First-principles data

- NaLiCa2In2F12 [P3]: PBEsol+D3(BJ) (remark: doubtful: it includes the strain energy of another functional's geometry) formation energy from the elements -3.08 eV per atom
- FePt4Zn intermetallic [P4/mmm, tetragonal]: r2SCAN (remark: doubtful: it includes the strain energy of another functional's geometry) formation energy from the elements -0.36 eV per atom
- Au4Ag2Li3 [C2/m]: r2SCAN formation energy from the elements -0.35 eV per atom
- YNbSe4 [C2/c]: MACE-MPA-0 (machine-learned potential) formation energy from the elements -1.06 eV per atom
- radium cadmium antimonide RaCd2Sb2 [P-3m1, trigonal]: HSE06 formation energy from the elements -0.62 eV per atom
- titanium zinc nitride Ti3Zn3N [Fd-3m, cubic]: PET-OMat-S (machine-learned potential) formation energy from the elements -0.74 eV per atom
- HfTiGe4 [C2/m]: PET-OMat-S (machine-learned potential) formation energy from the elements -0.26 eV per atom
- Rb3KSn2I12 [P1]: PBEsol formation energy from the elements -1.07 eV per atom